We ran r2SCAN+rVV10 on a C atom (in C4H10Al; bonded to 2 H, C and Al; C-C 1.54 Å, C-Al 2.07 Å) of reacted AlEt3 (split into C4H10Al (on O) and C2H5 (on Zn)) on hydroxylated wurtzite ZnO(0001) (5.6 bridging OH/nm²) (areal coverage of 0.92 per square nanometer) (remark: the slab has an unscreened polarization field; other products may be lower) and found that its C-H bond distance is 1.10 Å and its height h above the top non-H atom of the adsorbate-free slab is 1.1 Å.

When a C atom (in C5H2F6O2; bonded to H and 2 C) of reacted hexafluoroacetylacetone (enol) (turned into C5H3F6O3 (with OH from the slab, on Ge)) on Ge(100)-(2×1), with one OH and one H on each dimer, and every OH on the same side of the row (coverage 0.78 per nm²) is calculated with r2SCAN+rVV10 (remark: other products may be lower), the C-H bond distance is 1.08 Å, the shortest C-C bond distance is 1.33 Å, the maximum C–C bond length is 1.50 Å and the height h above the top non-H atom of the adsorbate-free slab is 1.9 Å.

We ran r2SCAN+rVV10 on a C atom (in C4H13N2O3Si; bonded to 2 H, N and O) of the adsorbed product of the step O-SiH(NMe2)2* + O3 → O-SiH(NMe2)(NMeCH2-OOOH)* (earlier: SiH(NMe2)3 binds at O-H and loses NMe2 as HNMe2) on OH-terminated α-cristobalite SiO2(101) bearing 4.9 single Si–OH groups per square nanometer (areal coverage of 0.61 per square nanometer) (remark: the product may have lower forms) and found that its C-H bond distance is 1.09 Å, its C-N bond distance is 1.42 Å, its C-O bond distance is 1.46 Å and its height h above the top non-H atom of the adsorbate-free slab is 2.6 Å.

We ran r2SCAN+rVV10 on a C atom (bonded to 3 H and Si; one of 3 alike) of intact adsorbed SiMe3(OMe) on fluorinated monoclinic HfO2(-111) surface (18.3 F/nm²) (areal coverage of 0.76 per square nanometer) (remark: the surface is metastable, as it has a lower form; a bond of the surface opens) and found that its C-H bond distance is 1.09 Å, its C-Si bond distance is 1.85 Å and its height h above the top non-H atom of the adsorbate-free slab is 2.2 Å.

When a C atom (in a molecule with no bond to the surface; bonded to 3 H and Si; one of 6 alike) of intact adsorbed SiMe3(NHSiMe3) on hydroxylated α-Al2O3(0001) slab carrying 15.3 bridging OH groups per square nanometer of surface (areal coverage of 0.73 per square nanometer) is calculated with r2SCAN+rVV10, the C-H bond distance is 1.09 Å, the C-Si bond distance is 1.87 Å and the height h above the top non-H atom of the adsorbate-free slab is 3.0 Å.

We ran r2SCAN+rVV10 on a C atom (bonded to H, 2 C and Hf; one of 5 alike) of intact adsorbed HfCp(NMe2)3 on bare Pt(111) (coverage 0.94 per nm²) and found that its C-H bond distance is 1.08 Å, its shortest C-C bond distance is 1.40 Å, its maximum C–C bond length is 1.42 Å, its C-Hf bond distance is 2.59 Å and its height h above the top non-H atom of the adsorbate-free slab is 5.2 Å.

When a C atom (in C2H5Ga; bonded to 3 H and C) of reacted GaEt3 (split into C2H5Ga (on Ta), C2H5 (on Ta), C2H4 (on Ta) and H (on Ta)) on pristine tantalum (110) substrate (areal coverage of 0.81 per square nanometer) is calculated with r2SCAN+rVV10 (remark: other products may be lower), the C-H bond distance is 1.09 Å, the d(C–C) is 1.53 Å and the height h above the top non-H atom of the adsorbate-free slab is 4.5 Å.

When a C atom (bonded to 2 H and 2 C; C-C 1.53 to 1.54 Å) of intact adsorbed BuPO3H2 on pristine molybdenum (110) substrate (areal coverage of 0.65 per square nanometer) is calculated with r2SCAN+rVV10, the C-H bond distance is 1.09 Å and the height h above the top non-H atom of the adsorbate-free slab is 4.6 Å.

When a C atom (in CH3; bonded to 3 H, and to O of the surface) of reacted AlMe2Cl (split into CH3AlCl (on Cu and O) and CH3O (with O from the slab, with no bond to the surface)) on pristine Cu2O (111) facet (areal coverage of 0.81 per square nanometer) is calculated with r2SCAN+rVV10 (remark: another termination may be more stable; the surface is metastable, as it has a lower form; other products may be lower), the C-H bond distance is 1.09 Å, the distance from adsorbate C to the bonded surface O atom is 1.44 Å and the height h above the top non-H atom of the adsorbate-free slab is 2.2 Å.

We ran r2SCAN+rVV10 on a C atom (in C2H6ClSi; bonded to 3 H and Si; one of 2 alike) of reacted SiMe2Cl2 (split into C2H6ClSi (on Ir and O) and Cl (on Ir)) on (2×2) phase of fcc-site O on Ir(111) at 1/4 ML coverage (areal coverage of 0.98 per square nanometer) (remark: other products may be lower) and found that its C-H bond distance is 1.09 Å, its C-Si bond distance is 1.85 Å and its height h above the top non-H atom of the adsorbate-free slab is 2.5 Å.

We ran r2SCAN+rVV10 on a C atom (in C6H16N2Zr; bonded to 3 H and C; one of 2 alike) of the adsorbed product of the step O-H* + O-Zr(NEtMe)3* → (O)2Zr(NEtMe)2* + HNEtMe (earlier: Zr(NEtMe)4 binds at O-H and loses NEtMe as HNEtMe) on hydroxyl-covered hexagonal La2O3(0001) bearing 10.0 OH groups per square nanometer (areal coverage of 0.83 per square nanometer) (remark: one of several forms of this termination; the surface is metastable, as it has a lower form; the product may have lower forms) and found that its C-H bond distance is 1.09 Å, its d(C–C) is 1.53 Å and its height h above the top non-H atom of the adsorbate-free slab is 2.6 Å.

We ran r2SCAN+rVV10 on a C atom (in C4H11O3Ti; bonded to 2 H, O and C; one of 2 alike) of the adsorbed product of the step O-Ti(OEt)3* + H2O → O-Ti(OH)(OEt)2* + EtOH (earlier: Ti(OEt)4 monomer binds at O-H and loses OEt as EtOH) on hydroxylated anatase TiO2(001) at a terminal OH coverage of 4.7 nm⁻² (areal coverage of 0.78 per square nanometer) (remark: the real surface's full reconstruction is left out; the product may have lower forms) and found that its C-H bond distance is 1.10 Å, its C-O bond distance is 1.41 Å, its d(C–C) is 1.51 Å and its height h above the top non-H atom of the adsorbate-free slab is 2.9 Å.

We ran r2SCAN+rVV10 on a C atom (bonded to 3 H and C; one of 4 alike) of intact adsorbed Zr(NEtMe)4 on clean β-Si3N4(0001) surface (areal coverage of 0.67 per square nanometer) (remark: the surface is metastable, as it has a lower form; partly dissociated, with a bond stretched by over 18%) and found that its C-H bond distance is 1.09 Å, its d(C–C) is 1.52 Å and its height h above the top non-H atom of the adsorbate-free slab is 2.7 Å.

We ran r2SCAN+rVV10 on a C atom (in C6H8Ru; bonded to H, 2 C and Ru; one of 4 alike) of reacted (benzene)(1,3-cyclohexadiene)ruthenium (split into C6H8Ru (on O and Ru) and C6H6 (with no bond to the surface)) on (2×2)-O/Ru(0001) (0.25 ML, hcp hollow) (areal coverage of 0.99 per square nanometer) (remark: other products may be lower) and found that its C-H bond distance is 1.09 Å, its shortest C-C bond distance is 1.42 Å, its maximum C–C bond length is 1.51 Å, its C-Ru bond distance is 2.15 Å and its height h above the top non-H atom of the adsorbate-free slab is 2.8 Å.

We ran r2SCAN+rVV10 on a C atom (bonded to 3 H, and to Ti of the surface) of intact adsorbed CH3 on pristine TiN (100) facet (areal coverage of 0.86 per square nanometer) and found that its C-H bond distance is 1.10 Å, its distance from adsorbate C to the bonded surface Ti atom is 2.16 Å and its height h above the top non-H atom of the adsorbate-free slab is 2.3 Å.

We ran r2SCAN+rVV10 on a C atom (in C5H14NSi; bonded to 3 H and Si; one of 3 alike) of reacted SiMe3(NMe2) (split into C5H14NSi (on Ti) and H (on Ti)) on pristine titanium (0001) substrate (areal coverage of 0.84 per square nanometer) (remark: other products may be lower) and found that its C-H bond distance is 1.09 Å, its C-Si bond distance is 1.87 Å and its height h above the top non-H atom of the adsorbate-free slab is 5.3 Å.

When a C atom (bonded to H and 2 C, and to Ru of the surface; one of 5 alike) of intact adsorbed NiCp2 on bare RuAl(110) (coverage 1.00 per nm²) is calculated with r2SCAN+rVV10 (remark: partly dissociated, with a bond stretched by over 18%), the C-H bond distance is 1.08 Å, the shortest C-C bond distance is 1.44 Å, the maximum C–C bond length is 1.50 Å, the distance from adsorbate C to the bonded surface Ru atom is 2.20 Å and the height h above the top non-H atom of the adsorbate-free slab is 2.0 Å.

We ran r2SCAN+rVV10 on a C atom (bonded to H and 2 C, and to Ga of the surface) of intact adsorbed MgCp2 on pristine GaAs (110) facet (areal coverage of 0.74 per square nanometer) (remark: partly dissociated, with a bond stretched by over 18%) and found that its C-H bond distance is 1.09 Å, its d(C–C) is 1.44 Å, its distance from adsorbate C to the bonded surface Ga atom is 2.18 Å and its height h above the top non-H atom of the adsorbate-free slab is 1.6 Å.

We ran r2SCAN+rVV10 on a surface C atom (bonded to H and 3 Si; level with the adsorbate-free surface's top heavy atom) beside reacted MeOH (split into CH3O (on Si) and H (on C)) on clean hexagonal 4H-SiC(11-20) (areal coverage of 0.93 per square nanometer) (remark: other products may be lower) and found that its C-H bond distance is 1.09 Å, its smallest bond length d(C–Si) is 1.82 Å and its longest C–Si bond length is 1.98 Å.

When a C atom (in C2H5S; bonded to 2 H, C and S) of reacted EtSH (split into C2H5S (on Y) and H (on O)) on fluorinated bixbyite Y2O3(111) at a bridging F coverage of 3.1 nm⁻² (areal coverage of 0.52 per square nanometer) is calculated with r2SCAN+rVV10 (remark: other products may be lower), the C-H bond distance is 1.09 Å, the d(C–C) is 1.52 Å, the C-S bond distance is 1.83 Å and the height h above the top non-H atom of the adsorbate-free slab is 2.3 Å.